First-principles data

Al2In3N2As3 (space group R3m), under biaxial strain of +2.4% in the (0001) plane
functional: r2SCAN
density of states within about 0.2 eV of the Fermi level: 0.065 states/eV per atom
energy relative to the unstrained cell: 11.36 meV/atom
mean in-plane stress, positive in tension: 3.645 GPa

IrPrSi (space group P4/nmm)
functional: HSE06
density of states within about 0.2 eV of the Fermi level: 0.424 states/eV per atom
spin polarisation near the Fermi level: 69.54 %
largest spin moment on one atom: 2.062 μB

MgHfCu4 (space group F-43m)
functional: optB88-vdW
density of states within about 0.2 eV of the Fermi level: 0.374 states/eV per atom

MoV4Hf (space group Cmmm)
functional: r2SCAN+rVV10
density of states within about 0.2 eV of the Fermi level: 1.142 states/eV per atom

Fe5Co2Pd (space group I-4m2), +1.5% biaxial strain in the (001) plane
functional: r2SCAN
density of states within about 0.2 eV of the Fermi level: 0.703 states/eV per atom
spin polarisation near the Fermi level: -65.04 %
largest spin moment on one atom: 2.930 μB

Ru2RhAgAl6 (space group Amm2)
functional: BEEF-vdW
density of states within about 0.2 eV of the Fermi level: 0.312 states/eV per atom

BaWAs3 (space group C2/m)
functional: vdW-DF-cx
density of states within about 0.2 eV of the Fermi level: 0.411 states/eV per atom

Fe4TaHf3 (space group P4/mmm)
functional: r2SCAN
density of states within about 0.2 eV of the Fermi level: 0.460 states/eV per atom
spin polarisation near the Fermi level: 56.22 %
largest spin moment on one atom: 1.227 μB
orbital moment of the most magnetic element: 0.012 μB